Calculated properties

According to HSE06 (partly with r2SCAN force constants) + T-matrix and Boltzmann transport, a Se atom occupying a C lattice site in 4H-SiC (4H polytype, C(h) site, q = +2, no phonon-carrier scattering, defect concentration 1×10²⁰ cm⁻³, directionally averaged) (remark: the same calculation in r2SCAN missed its lab check on dopants that give free carriers; the defect's scattering is probably a little low) has a lattice thermal conductivity (LTC) at T = 200 K of 299 W m-1 K-1, a lattice thermal conductivity (LTC) at T = 400 K of 138 W m-1 K-1 and a lattice thermal conductivity (LTC) at T = 600 K of 95.0 W m-1 K-1.
According to HSE06 (partly with r2SCAN force constants) + T-matrix and Boltzmann transport, interstitial B in C in Fd-3m (neutral, 1 unpaired electron, 1e20 defects/cm³) (remark: the same calculation in r2SCAN missed its lab check; leaves out scattering by the defect's spin or reorientation; from a small supercell, whose images affect the defect strongly) has a lattice thermal conductivity (LTC) at T = 200 K of 1400 W m-1 K-1, a lattice thermal conductivity (LTC) at T = 400 K of 560 W m-1 K-1 and a lattice thermal conductivity (LTC) at T = 600 K of 459 W m-1 K-1.
According to r2SCAN + T-matrix and Boltzmann transport, a substitutional Mn dopant in Si-I (neutral defect with 3 unpaired electrons, concentration 1 × 10²⁰ cm⁻³) (remark: this method missed its lab check; leaves out scattering by the defect's spin or reorientation; rough, as its electronic state depends on the k-points; sensitive to a small gap between the defect's levels) has a lattice thermal conductivity (LTC) at T = 200 K of 47.0 W m-1 K-1, a lattice thermal conductivity (LTC) at T = 400 K of 33.8 W m-1 K-1 and a lattice thermal conductivity (LTC) at T = 600 K of 26.5 W m-1 K-1.
According to PBEsol (partly with r2SCAN force constants) + T-matrix and Boltzmann transport, a vacancy on the As sublattice of ZB GaAs (defect charge +3, concentration 1e20 cm⁻³, carrier-phonon scattering not included) (remark: the same calculation in r2SCAN missed its lab check on dopants that give free carriers; the defect's scattering is probably a little low; a lower structure may have been missed; this charge state may not be the stable one) has a lattice thermal conductivity (LTC) at T = 200 K of 18.2 W m-1 K-1, a lattice thermal conductivity (LTC) at T = 400 K of 11.4 W m-1 K-1 and a lattice thermal conductivity (LTC) at T = 600 K of 8.47 W m-1 K-1.
At the PBEsol (partly with r2SCAN force constants) + T-matrix and Boltzmann transport level, a substitutional Cd dopant in diamond-cubic Ge in Fd-3m (defect charge -2, concentration 1e20 cm⁻³, carrier-phonon scattering not included) (remark: the same calculation in r2SCAN missed its lab check on dopants that give free carriers; the host's gap nearly or wholly closes in this functional; sensitive to a small gap between the defect's levels) shows a lattice thermal conductivity (LTC) at T = 200 K of 43.0 W m-1 K-1, a lattice thermal conductivity (LTC) at T = 400 K of 23.6 W m-1 K-1 and a lattice thermal conductivity (LTC) at T = 600 K of 16.1 W m-1 K-1.
According to PBEsol (partly with r2SCAN force constants) + T-matrix and Boltzmann transport, interstitial Zn in alpha-Al2O3 in R-3c (charge +2, no free-carrier scattering, 1e20 defects/cm³, averaged over directions) (remark: the same calculation in r2SCAN missed its lab check on dopants that give free carriers; the defect's scattering is probably a little low) has a lattice thermal conductivity (LTC) at T = 200 K of 44.2 W m-1 K-1, a lattice thermal conductivity (LTC) at T = 400 K of 20.2 W m-1 K-1 and a lattice thermal conductivity (LTC) at T = 600 K of 13.8 W m-1 K-1.
At the PBEsol (partly with r2SCAN force constants) + T-matrix and Boltzmann transport level, As on Ga's site in ZnInGaO4 in R3m (ordered model, charge +2, no free-carrier scattering, 1e20 defects/cm³, averaged over directions) (remark: the same calculation in r2SCAN missed its lab check on dopants that give free carriers; the defect's scattering is probably a little low; the real, disordered material conducts heat much less well) shows a lattice thermal conductivity (LTC) at T = 200 K of 34.9 W m-1 K-1, a lattice thermal conductivity (LTC) at T = 400 K of 15.0 W m-1 K-1 and a lattice thermal conductivity (LTC) at T = 600 K of 9.52 W m-1 K-1.
At the HSE06 (partly with r2SCAN force constants) + T-matrix and Boltzmann transport level, a N atom occupying an As lattice site in zinc-blende AlAs (neutral, defect concentration 1 × 10²⁰ cm⁻³) (remark: the same calculation in r2SCAN missed its lab check) shows a lattice thermal conductivity (LTC) at T = 200 K of 67.5 W m-1 K-1, a lattice thermal conductivity (LTC) at T = 400 K of 37.7 W m-1 K-1 and a lattice thermal conductivity (LTC) at T = 600 K of 26.5 W m-1 K-1.
At the HSE06 (partly with r2SCAN force constants) + T-matrix and Boltzmann transport level, a F atom occupying an As lattice site in zinc-blende InAs (q = 0, F displaced into an interstitial–vacancy-like geometry, n_def = 1 × 10²⁰ cm⁻³) (remark: the same calculation in r2SCAN missed its lab check; rough, as a distortion around the defect is nearly unstable) shows a lattice thermal conductivity (LTC) at T = 200 K of 13.6 W m-1 K-1, a lattice thermal conductivity (LTC) at T = 400 K of 8.34 W m-1 K-1 and a lattice thermal conductivity (LTC) at T = 600 K of 6.11 W m-1 K-1.
According to r2SCAN + T-matrix and Boltzmann transport, a Cu interstitial defect in c-BN (defect charge +1, concentration 1e20 cm⁻³, carrier-phonon scattering not included) (remark: this method missed its lab check on dopants that give free carriers; the defect's scattering is probably a little low; may not be converged in the phonon mesh) has a lattice thermal conductivity (LTC) at T = 200 K of 281 W m-1 K-1, a lattice thermal conductivity (LTC) at T = 400 K of 224 W m-1 K-1 and a lattice thermal conductivity (LTC) at T = 600 K of 203 W m-1 K-1.
According to HSE06 (partly with r2SCAN force constants) + T-matrix and Boltzmann transport, a Sn atom occupying a Hf lattice site in monoclinic HfO2 in P21/c (defect charge q = 0, n_def = 1 × 10^20 cm^-3, orientation-averaged) (remark: the same calculation in r2SCAN missed its lab check; the host's anharmonic force constants fit less well than usual) has a lattice thermal conductivity (LTC) at T = 200 K of 19.2 W m-1 K-1, a lattice thermal conductivity (LTC) at T = 400 K of 9.07 W m-1 K-1 and a lattice thermal conductivity (LTC) at T = 600 K of 6.15 W m-1 K-1.
At the HSE06 (partly with r2SCAN force constants) + T-matrix and Boltzmann transport level, an As interstitial defect in w-AlN (direction-averaged, q = -1, n_def = 1e20 cm⁻³, carrier-phonon scattering not included) (remark: the same calculation in r2SCAN missed its lab check on dopants that give free carriers; the defect's scattering is probably a little low; rough, as a distortion around the defect is nearly unstable) shows a lattice thermal conductivity (LTC) at T = 200 K of 84.8 W m-1 K-1, a lattice thermal conductivity (LTC) at T = 400 K of 63.2 W m-1 K-1 and a lattice thermal conductivity (LTC) at T = 600 K of 50.9 W m-1 K-1.
At the r2SCAN + T-matrix and Boltzmann transport level, a Ta atom occupying a Sn lattice site in rutile SnO2 in P42/mnm (direction-averaged, q = +1, n_def = 1e20 cm⁻³, carrier-phonon scattering not included) (remark: this method missed its lab check on dopants that give free carriers; the defect's scattering is probably a little low) shows a lattice thermal conductivity (LTC) at T = 200 K of 56.5 W m-1 K-1, a lattice thermal conductivity (LTC) at T = 400 K of 27.6 W m-1 K-1 and a lattice thermal conductivity (LTC) at T = 600 K of 18.4 W m-1 K-1.
At the PBEsol (partly with r2SCAN force constants) + T-matrix and Boltzmann transport level, a Mg atom occupying a Ge lattice site in zinc-blende Ge0.5Si0.5 (ordered model, q = -2, n_def = 1×10²⁰ cm⁻³, without phonon-carrier scattering) (remark: the same calculation in r2SCAN missed its lab check on dopants that give free carriers; the change in the bonds probably reaches beyond the atoms calculated; the real, disordered material conducts heat much less well) shows a lattice thermal conductivity (LTC) at T = 200 K of 61.8 W m-1 K-1, a lattice thermal conductivity (LTC) at T = 400 K of 35.7 W m-1 K-1 and a lattice thermal conductivity (LTC) at T = 600 K of 26.2 W m-1 K-1.
According to HSE06 (partly with r2SCAN force constants) + T-matrix and Boltzmann transport, a Co atom occupying a Mg lattice site in MgO in Fm-3m (neutral defect with 3 unpaired electrons, concentration 1 × 10²⁰ cm⁻³) (remark: the same calculation in r2SCAN missed its lab check; leaves out scattering by the defect's spin or reorientation) has a lattice thermal conductivity (LTC) at T = 200 K of 69.3 W m-1 K-1, a lattice thermal conductivity (LTC) at T = 400 K of 34.4 W m-1 K-1 and a lattice thermal conductivity (LTC) at T = 600 K of 22.2 W m-1 K-1.
According to PBEsol (partly with r2SCAN force constants) + T-matrix and Boltzmann transport, Cd on Zn's site in ZnTe in F-43m (neutral, 1e20 defects/cm³) (remark: the same calculation in r2SCAN missed its lab check; a lower structure may have been missed; this charge state may not be the stable one) has a lattice thermal conductivity (LTC) at T = 200 K of 24.3 W m-1 K-1, a lattice thermal conductivity (LTC) at T = 400 K of 12.0 W m-1 K-1 and a lattice thermal conductivity (LTC) at T = 600 K of 7.45 W m-1 K-1.
At the HSE06 (partly with r2SCAN force constants) + T-matrix and Boltzmann transport level, a S atom occupying a P lattice site in zinc-blende GaP (defect charge +1, concentration 1e20 cm⁻³, carrier-phonon scattering not included) (remark: the same calculation in r2SCAN missed its lab check on dopants that give free carriers; the defect's scattering is probably a little low) shows a lattice thermal conductivity (LTC) at T = 200 K of 134 W m-1 K-1, a lattice thermal conductivity (LTC) at T = 400 K of 64.2 W m-1 K-1 and a lattice thermal conductivity (LTC) at T = 600 K of 41.1 W m-1 K-1.
At the r2SCAN + T-matrix and Boltzmann transport level, H on As's site in cubic BAs in F-43m (neutral, H relaxed off the site, 1e20 defects/cm³) (remark: this method missed its lab check) shows a lattice thermal conductivity (LTC) at T = 200 K of 137 W m-1 K-1, a lattice thermal conductivity (LTC) at T = 400 K of 84.6 W m-1 K-1 and a lattice thermal conductivity (LTC) at T = 600 K of 67.7 W m-1 K-1.
According to HSE06 (partly with r2SCAN force constants) + T-matrix and Boltzmann transport, a Sc atom occupying a Zn lattice site in zincite (ZnO) (direction-averaged, q = +1, n_def = 1e20 cm⁻³, carrier-phonon scattering not included) (remark: the same calculation in r2SCAN missed its lab check on dopants that give free carriers; the defect's scattering is probably a little low) has a lattice thermal conductivity (LTC) at T = 200 K of 76.8 W m-1 K-1, a lattice thermal conductivity (LTC) at T = 400 K of 33.6 W m-1 K-1 and a lattice thermal conductivity (LTC) at T = 600 K of 20.6 W m-1 K-1.
According to HSE06 (partly with r2SCAN force constants) + T-matrix and Boltzmann transport, a Li interstitial defect in beta-Si3N4 (direction-averaged, q = +1, n_def = 1e20 cm⁻³, carrier-phonon scattering not included) (remark: the same calculation in r2SCAN missed its lab check on dopants that give free carriers; the defect's scattering is probably a little low; this method makes the pure crystal's conductivity far too high; rough, as an atom is too loosely held to be harmonic) has a lattice thermal conductivity (LTC) at T = 200 K of 294 W m-1 K-1, a lattice thermal conductivity (LTC) at T = 400 K of 122 W m-1 K-1 and a lattice thermal conductivity (LTC) at T = 600 K of 75.0 W m-1 K-1.
At the HSE06 (partly with r2SCAN force constants) + T-matrix and Boltzmann transport level, interstitial B in wurtzite GaN in P63mc (charge +3, no free-carrier scattering, 1e20 defects/cm³, averaged over directions) (remark: the same calculation in r2SCAN missed its lab check on dopants that give free carriers; the defect's scattering is probably a little low; from a small supercell, whose images affect the defect strongly) shows a lattice thermal conductivity (LTC) at T = 200 K of 96.3 W m-1 K-1, a lattice thermal conductivity (LTC) at T = 400 K of 56.2 W m-1 K-1 and a lattice thermal conductivity (LTC) at T = 600 K of 42.6 W m-1 K-1.
At the PBEsol (partly with r2SCAN force constants) + T-matrix and Boltzmann transport level, a H atom occupying an O lattice site in wurtzite BeO in P63mc (direction-averaged, q = +1, n_def = 1e20 cm⁻³, carrier-phonon scattering not included) (remark: the same calculation in r2SCAN missed its lab check on dopants that give free carriers; the defect's scattering is probably a little low) shows a lattice thermal conductivity (LTC) at T = 200 K of 321 W m-1 K-1, a lattice thermal conductivity (LTC) at T = 400 K of 157 W m-1 K-1 and a lattice thermal conductivity (LTC) at T = 600 K of 107 W m-1 K-1.
According to r2SCAN + T-matrix and Boltzmann transport, a Ta atom occupying a Ga lattice site in α-Ga2O3 in R-3c (direction-averaged, q = +2, n_def = 1e20 cm⁻³, carrier-phonon scattering not included) (remark: this method missed its lab check on dopants that give free carriers; the defect's scattering is probably a little low) has a lattice thermal conductivity (LTC) at T = 200 K of 20.1 W m-1 K-1, a lattice thermal conductivity (LTC) at T = 400 K of 9.98 W m-1 K-1 and a lattice thermal conductivity (LTC) at T = 600 K of 6.81 W m-1 K-1.
According to HSE06 (partly with r2SCAN force constants) + T-matrix and Boltzmann transport, C on Sb's site in zinc-blende GaSb in F-43m (charge -1, no free-carrier scattering, 1e20 defects/cm³) (remark: the same calculation in r2SCAN missed its lab check on dopants that give free carriers; the defect's scattering is probably a little low) has a lattice thermal conductivity (LTC) at T = 200 K of 34.0 W m-1 K-1, a lattice thermal conductivity (LTC) at T = 400 K of 19.4 W m-1 K-1 and a lattice thermal conductivity (LTC) at T = 600 K of 13.5 W m-1 K-1.